We ran r2SCAN+rVV10 on Fr2AgAsCl6 (Fm-3m) ((001)-plane biaxial strain: -1.2%) and found that its strain energy Es is 1.597 meV/atom and its ⟨σ∥⟩ (tension positive) is -0.782 GPa.